Simulation summary

At the PBEsol + defect scattering theory level, cubic AlPt [No. 198] (remark: not checked against measurements; only the initial slope, as a whole at.% may add far less; may not be converged with the cell's size; spin-orbit coupling would change it) shows an off-stoichiometry residual resistivity coefficient per at.% Pt excess, for Pt atoms occupying Al sites at low defect concentration of 55.9 μΩ·cm.